Simulation summary

At the r²SCAN+rVV10 level, GaAl3N4 [Cm] (Cm order) (remark: doubtful: it includes the strain energy of another functional's geometry) shows a configurational energy relative to the ordered Pm structure containing 38% unlike pairs of 0.753 meV per atom.
According to HSE06@PBE, ZrHfO4 [No. 59] has a calculated direct band gap of 6.236 eV.
According to PBE, PtNi [No. 166] (at 1.5 GPa) has an atomic volume of 13.5 A^3/atom.
At the PBEsol level, Hf2LaKO6 [No. 38] (pressure 8 GPa, input symmetry Amm2 (No. 38)) shows an a of 8.128 Å, a unit cell dimension b of 5.663 Å, a lattice constant c of 5.664 Å, a D_calc of 8.039 g/cm^3, a mean nearest-neighbor separation of 2.163 Å and a minimum distance from Hf to any other atom of 2.005 Å.
At the PBE+D3(BJ) level, TiSn3S3Se5 [P3m1] (+0.5% biaxial strain in the (0001) plane) shows an εzz (z normal to the (0001) plane) of -0.435 %.
At the PBEsol level, B1 FeO shows an a of 4.249 Å, a D_calc of 6.221 g/cm^3, a mean nearest-neighbor separation of 2.124 Å, a minimum first-shell distance around O of 2.124 Å and a distance from oxygen to the furthest atom in its first coordination sphere of 2.124 Å. Experiment gives FeO (Fm-3m) a = 4.307 Å (rock-salt, X-ray powder diffraction) and a density of 5.7 g/cm³ (wüstite).
According to PBE, ZrNbCN [P4/mmm] has an atomic volume of 11.8 A^3/atom.
At the LDA level, V3Ta3C2N [No. 143] (cell parameters taken from Ta3Nb3C2N) shows a density of states N(E) averaged over approximately EF ± 0.2 eV of 0.524 states/eV per atom.
According to PET-MAD-S 1.6 (machine-learned potential), Ge7Sn [No. 156] has an atomic volume of 24.6 A^3/atom.
At the HSE06@PBE level, Sr2HfSnO6 [I4/m] (-1% uniaxial strain along [110]) shows a calculated direct band gap of 6.423 eV.
At the PBE level, Mn2IrC2 [Cmcm] shows an a of 2.726 Å, a unit cell dimension b of 10.26 Å and a lattice constant c of 14.97 Å.
At the rev-vdW-DF2 level, AlN [No. 187] shows a D_calc of 2.843 g/cm^3, a mean nearest-neighbor separation of 1.821 Å, an a of 3.155 Å, a lattice constant c of 5.556 Å and an average distance from the Al site to its 3 nearest neighbors of 1.821 Å. Experimentally, AlN (P63mc) has a density of 3.3 g/cm³ (ceramic, 99% purity).
According to PET-OMat-S (machine-learned potential), SnPdCoAg [No. 6] has an E_f of -0.02 eV/atom.
At the rev-vdW-DF2 level, MoSeTe [No. 187] (ε_biax = +2% in the (0001) plane) shows an εzz (z normal to the (0001) plane) of -0.972 %.
According to PBE, Rb2Sn2H5Br [P4/mmm] (at 4 GPa) (remark: doubtful) has a density of states N(E) averaged over approximately EF ± 0.2 eV of 0.075 states/eV per atom.
According to PET-MAD-S 1.6 (machine-learned potential), CdMgSe2 [No. 186] has an atomic volume of 27.5 A^3/atom.